According to DFT (r2SCAN), an In substitutional on Au in AgAuZr2 (space group I4/mmm, tetragonal) (1 in 8) has a lattice constant a of 4.296 Å, a lattice constant c of 8.505 Å, a mean distance from the doped site to its 12 nearest neighbours of 3.059 Å and a change in volume per atom of 0.884 %. According to DFT (r2SCAN), an Au substitutional on Mo in MoZrSi (space group Pnma, orthorhombic) (12.5% Au) has a lattice constant a of 6.964 Å, a lattice constant b of 3.581 Å, a lattice constant c of 8.168 Å, a mean distance from the doped site to its 6 nearest neighbours of 2.722 Å and a change in volume per atom of 0.619 %.